We ran r²SCAN on ScNi2Ge2 (P4/nmm) and found that its unscreened intraband plasma energy is 4.91 eV, its unscreened plasma energy (minimum over polarisation directions) is 4.70 eV, its ħω of the lowest plasmon is 17.31 eV, its total solar absorptance of an opaque surface is 43 %, its daylight transmittance of a 10 nm film is 30 % and its energy width ΔE of the hyperbolic window is 0.00 eV.